Simulation summary

niobium metal [Im-3m, #229], carbon interstitial defect / LAK + defect scattering theory / residual resistivity per atomic percent in the dilute limit: 5.85 μΩ cm per at.%
osmium monosilicide [Pm-3m, #221], silicon-site vacancy / PBEsol + defect scattering theory (remark: not checked against measurements; may not be converged with the cell's size; spin-orbit coupling would change it) / residual resistivity per atomic percent in the dilute limit: 7.50 μΩ cm per at.%
zirconium disilicide [Cmcm, #63], nitrogen interstitial defect / PBEsol + defect scattering theory (remark: not checked against measurements; another form has nearly the same energy) / Tr(Δρ_0)/(3c) (c → 0): 32.5 μΩ cm per at.%
cobalt disilicide [Fm-3m, #225], hydrogen interstitial defect / RPBE + defect scattering theory (remark: not checked against measurements) / residual resistivity per atomic percent in the dilute limit: 1.28 μΩ cm per at.%
tungsten silicide [I4/mmm, #139], aluminum at the silicon position / PBEsol + defect scattering theory (remark: not checked against measurements; only the initial slope, as a whole at.% may add far less; may not be converged with the cell's size) / Tr(Δρ_0)/(3c) (c → 0): 6.47 μΩ cm per at.%
iridium [Fm-3m, #225], substitutional palladium dopant / RPBE + defect scattering theory (remark: spin-orbit coupling would change it) / residual resistivity per atomic percent in the dilute limit: 1.51 μΩ cm per at.%
CoSi [P213], S on Si's site / RPBE + defect scattering theory (remark: not checked against measurements; only the initial slope, as a whole at.% may add far less; may not be converged with the cell's size) / residual resistivity per atomic percent in the dilute limit: 204 μΩ cm per at.%
dinickel silicide [Pnma, #62], off-center H_Ni, Ni 4c site with nearest-neighbor Si at 2.29 Å / LAK + defect scattering theory (remark: not checked against measurements) / Tr(Δρ_0)/(3c) (c → 0): 12.6 μΩ cm per at.%